Calculated properties

We ran GGA-PBEsol on Ca₂Ga₄Ge₂LaSi₂Y (space group C2/m) and found that its volume is 21.4 Å³/atom.

When MoTa₄ (space group I4/mmm) is calculated with r²SCAN, the volume is 17.5 Å³/atom.